First-principles data

Nb15In (space group Pm-3m), neutral In-on-Nb antisite (site 2 of 4), 32-atom cell, In-rich by optB88-vdW (remark: doubtful: it includes the strain energy of another functional's geometry) => defect formation energy 0.12 eV
ZrRh<sub>3</sub>Zn<sub>2</sub> (space group No. 164), (10-10)-oriented surface, 3.8 Å film by r²SCAN => mean distance to the nearest neighbour 2.490 Å, distance between the film's outermost nuclei 2.859 Å, shortest distance between two atoms 2.398 Å
In<sub>6</sub>Ga<sub>12</sub>As<sub>3</sub>Bi<sub>2</sub>Sb<sub>13</sub> (space group No. 157), middle pair by r²SCAN (remark: doubtful: the reference from which the result counts may be unsound) => interaction energy of the pair (negative for attraction) -0.064 eV
LaIrCoO<sub>6</sub> (space group No. 149), (11-20)-oriented surface, 7.6 Å film by r²SCAN+rVV10 (remark: doubtful: the run may have ended in a false, metastable or unconverged electronic or spin state) => net moment 0.33 μB/atom
Ba<sub>2</sub>Pd<sub>4</sub>GaSb<sub>3</sub> (space group No. 115), neutral vacant Ba site, 30-atom cell by vdW-DF-cx => density of states within about 0.4 eV of the Fermi level 0.542 states/eV per atom
Sc<sub>2</sub>VAlO<sub>6</sub> (space group No. 146), Zn-for-Al substitution, 1 in 4 by GGA-PBEsol => density of states within about 0.4 eV of the Fermi level 0.349 states/eV per atom, spin polarisation near the Fermi level 99.83 %, net spin moment of the cell 7 μB, largest spin moment on one atom 1.510 μB
TiAl<sub>6</sub> (space group No. 12), (100)-oriented surface, 4.7 Å film by HSE => work function 3.95 eV
Sr<sub>2</sub>CaTaO<sub>6</sub> (space group No. 14), Y-for-Ca substitution, 1 in 4 by HSE => substitution energy -5.04 eV